Computed values

According to HSE06 on r²SCAN geometries, La interstitial in a-AlN (net charge +1, Fermi energy at midgap, cell average over ground-state sites) (remark: not checked against measurements; a learned potential made the glass; the glass settled further in some cells) has a solution energy (against a free La atom) of -4.42 eV.

According to r2SCAN, an O atom (bonded to 1 In and 2 Ga; 2.53 Å from the defect) at an O vacancy (charge +2; the missing O was bonded to 2 Ga and 1 Zn; nearest metals Ga at 2.5 Å, Ga at 2.9 Å, Zn at 3.0 Å, Ga at 3.6 Å and In at 3.8 Å) in amorphous InGaZnO4 of low density (4.75 g/cm³) (remark: not checked against measurements; a learned potential made the glass; without the cell's charged background, about 0.2 eV higher per unit of positive charge; with the core hole its sign may differ) has an initial-state O 1s binding-energy shift (relative to its element's mean in the defect-free film) of 0.35 eV and an initial-state O 1s binding-energy shift (relative to the same atom without the defect) of 0.60 eV.